Calculated properties

PBE0 gives Sc₃AlO₆ in #146 (remark: doubtful: it includes the strain energy of another functional's geometry) a formation energy referenced to the R3̄c phases of Sc₂O₃ and Al₂O₃ of 40.90 meV/atom.